DFT results

We ran PBEsol+DMFT on ilmenite NiTiO3 (R-3) (+3% uniaxial strain along [1-100]) (remark: not the ground state) and found that its maximum dynamically screened moment of a d shell in the paramagnetic state is 1.859 μ_B and its largest instantaneous d-electron local moment is 1.901 μ_B.
When NbTa₂Si₆ (C222) is calculated with PBEsol+DMFT, the maximum dynamically screened moment of a d shell in the paramagnetic state is 0.067 μ_B, the largest instantaneous d-electron local moment is 1.708 μ_B and the quasi-particle mass in units of the bare band mass is 1.020.
We ran PBEsol+DMFT on VMgI₄ (R3̄m) ([112̄0] axis strained by +3.6%, remaining dimensions unchanged) and found that its maximum dynamically screened moment of a d shell in the paramagnetic state is 3.026 μ_B and its largest instantaneous d-electron local moment is 3.112 μ_B.
We ran PBEsol+DMFT on Ru₅TaSi₄ (P4/mmm) ((110) in-plane biaxial strain of +0.75%) and found that its maximum dynamically screened moment of a d shell in the paramagnetic state is 0.034 μ_B, its largest instantaneous d-electron local moment is 1.442 μ_B and its quasi-particle mass in units of the bare band mass is 1.064.
When Ti6PtAs2 (P-62m) is calculated with PBEsol+DMFT, the maximum dynamically screened moment of a d shell in the paramagnetic state is 0.212 μ_B, the largest instantaneous d-electron local moment is 1.652 μ_B and the quasi-particle mass in units of the bare band mass is 1.244.
When LiTi (P4/nmm) is calculated with PBEsol+DMFT, the maximum dynamically screened moment of a d shell in the paramagnetic state is 0.135 μ_B, the largest instantaneous d-electron local moment is 1.692 μ_B and the quasi-particle mass in units of the bare band mass is 1.134.
We ran PBEsol+DMFT on TaNiP (P-6m2) and found that its maximum dynamically screened moment of a d shell in the paramagnetic state is 0.020 μ_B, its largest instantaneous d-electron local moment is 0.982 μ_B and its quasi-particle mass in units of the bare band mass is 1.054.
We ran PBEsol+DMFT on VW2N3 (Cm) (on the lattice of TaW2N3) and found that its maximum dynamically screened moment of a d shell in the paramagnetic state is 0.323 μ_B, its largest instantaneous d-electron local moment is 1.777 μ_B and its quasi-particle mass in units of the bare band mass is 1.213.